DFT results

r²SCAN + spin-orbit coupling predicts that mobile electrons in Ge1 O8 Sn3 [Immm, orthorhombic] has a thermoelectric power at 300 K and a carrier density of 1e+18 cm⁻³ of -302 μV K⁻¹, a thermoelectric power at 300 K and a carrier density of 1e+19 cm⁻³ of -127 μV K⁻¹ and a thermoelectric power at 300 K and a carrier density of 1e+20 cm⁻³ of -33 μV K⁻¹.

HSE06 + spin-orbit coupling predicts that p-type transport in D022 NbGa3 has a thermoelectric power at 300 K and a carrier density of 1e+18 cm⁻³ of -7 μV K⁻¹, a thermoelectric power at 300 K and a carrier density of 1e+19 cm⁻³ of -7 μV K⁻¹, a thermoelectric power at 300 K and a carrier density of 1e+20 cm⁻³ of -6 μV K⁻¹ and a thermoelectric power at 300 K and a carrier density of 1e+21 cm⁻³ of 19 μV K⁻¹.

r²SCAN + spin-orbit coupling predicts that electrons in PrNbO4 [C2/c] has a thermoelectric power at 300 K and a carrier density of 1e+18 cm⁻³ of -583 μV K⁻¹, a thermoelectric power at 300 K and a carrier density of 1e+19 cm⁻³ of -388 μV K⁻¹, a thermoelectric power at 300 K and a carrier density of 1e+20 cm⁻³ of -219 μV K⁻¹ and a thermoelectric power at 300 K and a carrier density of 1e+21 cm⁻³ of -103 μV K⁻¹.

r²SCAN + spin-orbit coupling gives mobile electrons in BaTe3 (barium tritelluride) [P-42_1m, tetragonal] (remark: The undoped crystal's own electrons and holes change the coefficient by 10 μV/K or more up to 10¹⁸ per cm³ at 900 K, and the second set's often at heavier doping and lower temperature too. Those values hang on the gap, and on giving electrons and holes the same relaxation time. r2SCAN usually makes a gap too narrow. HSE06 gives these bands a gap of 1.38 eV) a thermoelectric power at 300 K and a carrier density of 1e+18 cm⁻³ of -485 μV K⁻¹, a thermoelectric power at 300 K and a carrier density of 1e+19 cm⁻³ of -288 μV K⁻¹, a thermoelectric power at 300 K and a carrier density of 1e+20 cm⁻³ of -115 μV K⁻¹ and a thermoelectric power at 300 K and a carrier density of 1e+21 cm⁻³ of -58 μV K⁻¹.